DFT results

## Cd2AsI [P3m1]
PET-OMAD-S+D3(BJ) (machine-learned potential) results
lowest optical-branch frequency at the BZ center (negative for an imaginary mode): 36.02 cm^-1

## InGa2As2Sb [P3m1, no. 156]
DFT-PBE results
lowest optical-branch frequency at the BZ center (negative for an imaginary mode): 34.16 cm^-1

## magnesium cadmium zinc oxide (MgCdZnO3) [P3m1, no. 156]
SevenNet-l3i5 (machine-learned potential) results
lowest optical-branch frequency at the BZ center (negative for an imaginary mode): 97.43 cm^-1

## Cd5S3Te2 [I-4m2]
Stillinger-Weber (force field) results
lowest optical-branch frequency at the BZ center (negative for an imaginary mode): 51.11 cm^-1

## FeTi2S2Se2 [C2/m, no. 12]
MACE-MPA-0 (machine-learned potential) results
lowest optical-branch frequency at the BZ center (negative for an imaginary mode): 106.6 cm^-1

## BiSb3SeTe5 [Cm, no. 8]
DFT-PBE results
lowest optical-branch frequency at the BZ center (negative for an imaginary mode): 33.25 cm^-1

## intermetallic AuCuSn2 [Pnnm, no. 58]
DFT-PBE results
lowest optical-branch frequency at the BZ center (negative for an imaginary mode): 27.54 cm^-1

## ruthenium nickel silicide (RuNi2Si6) [Immm, no. 71]
DFT-PBE results
lowest optical-branch frequency at the BZ center (negative for an imaginary mode): 117.9 cm^-1

## scandium cadmium indium oxide (ScCdInO4) [R3m, no. 160]
SevenNet-l3i5+D3(BJ) (machine-learned potential) results
lowest optical-branch frequency at the BZ center (negative for an imaginary mode): 56.24 cm^-1

## intermetallic PtAuSn8 [C222, no. 21]
PET-MAD-S 1.6 (machine-learned potential) results
lowest optical-branch frequency at the BZ center (negative for an imaginary mode): 45.29 cm^-1

## PtNiCuAl3 [P4mm]
SevenNet-l3i5 (machine-learned potential) results
lowest optical-branch frequency at the BZ center (negative for an imaginary mode): 59.08 cm^-1

## PtNiGeSi [Pmc21, no. 26]
PET-OMat-S (machine-learned potential) results
lowest optical-branch frequency at the BZ center (negative for an imaginary mode): 78.05 cm^-1